Within r²SCANh, cubic NaClO3 is found to have a ΔHf of -0.71 eV per atom. Experimentally, NaClO3 (P213) has a formation enthalpy of -365.8 kJ/mol (298 K).
ErPdBi in F-43m was studied in DFT (r2SCAN), where its mean atomic volume equals 24.4 Å³/atom.